Co(CO)3(NO)* → Co(CO)3* + NO* on H-precovered, Si-terminated CoSi2(111) (8.1 H/nm²), in-plane cell area 1.12 nm²; optB88-vdW//rev-vdW-DF2 (remark: the same calculation in rev-vdW-DF2 missed its lab check on clean surfaces' barriers; counts from the reactant's rearranged layer; the top may be too high, as its layer is in a higher form than the reactant's; any barrier to entering the layer is left out; DFT didn't follow the whole path); transition-state energy relative to the gas-phase reactant: -0.19 eV
CH3CH(CH3)OH* decomposition to CH3C(CH3)OH* and H* on the (111) face of rhodium carrying 1.9 acetylacetonate groups per square nanometer, 1.57 nm² cell, acac: acetylacetonate; optB88-vdW//rev-vdW-DF2 (remark: the same calculation in rev-vdW-DF2 missed its lab check on clean surfaces' barriers; the barrier may be too high, as the path starts above the reactants' lowest state; any barrier to entering the layer is left out); transition-state energy relative to the gas-phase reactant: 0.07 eV
the reaction O2* → 2 O* on Ir(111) precovered with 1.9 hfac per nm², 1.61 nm² cell, hfac: hexafluoroacetylacetonate; r2SCAN+rVV10//rev-vdW-DF2 (remark: the same calculation in rev-vdW-DF2 missed its lab check on clean surfaces' barriers; any barrier to entering the layer is left out); transition-state energy relative to the gas-phase reactant: -1.28 eV
the reaction MoOCl3* → MoCl3* + O* on Mo(110) precovered with 7.1 CH3 per nm², 1.12 nm² cell; optB88-vdW//rev-vdW-DF2 (remark: the same calculation in rev-vdW-DF2 missed its lab check on clean surfaces' barriers; the saddle has no imaginary mode on a rigid slab; the layer rearranges into a higher form than its reference, and a lower one may exist; further bonds break past the saddle); transition-state energy relative to the gas-phase reactant: -2.13 eV; transition-state destabilization relative to the clean surface, both energies referenced to the gas (positive = less stable): 2.62 eV